crystal  space group  case  lab value  theory  result
FePt2Cu  P4/mmm  (103) surface  -  r2SCAN meta-GGA  E_surf 1.95 J/m^2
tetragonal iron monoxide (FeO)  P42/mmc, tetragonal  -  FeO (cubic, Fm-3m): shear modulus = 46.8 GPa (single crystal, isotropic average, zero-pressure intercept of linear fit below 4.7 GPa, GHz ultrasonic interferometry)  r2SCAN+U  G-modulus 25 GPa; Young's modulus (Y) 71 GPa
hexagonal AlNi4Si3  P-6m2, hexagonal  -  -  r2SCAN meta-GGA  G-modulus 56 GPa; Young's modulus (Y) 152 GPa
rhombohedral Ge5Te3  R-3m, rhombohedral  -  -  r2SCAN+rVV10  formation energy per atom 0.07 eV atom⁻¹
hexagonal HgPt  P6/mmm, hexagonal  -  -  r2SCAN meta-GGA  bulk modulus B 132 GPa
tetragonal FeMnMgS3  P4/nmm, tetragonal  -  -  r2SCAN+rVV10  calculated density 3.41 g/cc; formation energy with respect to competing phases 226 meV per atom; cohesive energy of the solid 4.12 eV atom⁻¹; N(EF) 0.03 per eV per atom
monoclinic IrCu3O5  P2/m, monoclinic  -  -  r2SCAN meta-GGA  net magnetic moment μ 0.00 μ_B/atom
hexagonal Fe3Ge2Si  P6/mmm, hexagonal  -  -  r2SCAN meta-GGA  bulk modulus B 122 GPa